DFT results

* Mn2Ni [Immm]: r2SCAN formation energy -0.2 eV per atom
* Sr3Au4Ga4 [Immm]: r2SCAN formation energy -0.7 eV per atom
* Rh4Ga3Si [R3]: r2SCAN formation energy -0.7 eV per atom
* NZP-type cesium zirconium phosphate: r2SCAN formation energy -3.0 eV per atom